Simulation summary

- Ag(100) surface carrying 6.0 adsorbed fluorine atoms per nm², with no termination before adsorption, 1.33 nm² supercell: r²SCAN+rVV10 number of broken back bonds in the cell 0
- initially clean anatase TiO$_{2}$(001) after adsorption of 0.8 HBr/nm², 1.28 nm² supercell: r²SCAN+rVV10 (remark: a rebuilt layer, which a real surface needn't reach; the starting surface has a lower form) number of broken back bonds in the cell 4
- Mo(100) surface carrying 20.2 adsorbed hydrogen atoms per nm², with no termination before adsorption, 0.79 nm² supercell: r²SCAN+rVV10 (remark: r2SCAN+rVV10's magnetism here may be an artefact) number of broken back bonds in the cell 0